rev-vdW-DF2 gives the reaction Ir(MeCp)(chd)* + O* → Ir(chd)* + cyclo[C(CH3)(O)CHCHCHCH]* on Ir(211) (chd: 1,3-cyclohexadiene) (remark: the saddle is only one stage's, and another may be higher; a much lower path may exist; DFT didn't follow the whole path) a dTS(Ir-C), breaking bond of 2.08 Å, a C···O distance in the TS geometry (bond making) of 2.03 Å, a TS imaginary mode frequency with a frozen slab (absolute value) of 345 cm^-1, a net Bader charge on the adsorbate in the activated complex of -0.28 e and a ΔE_ZPE‡ for the forward reaction of 0.07 eV.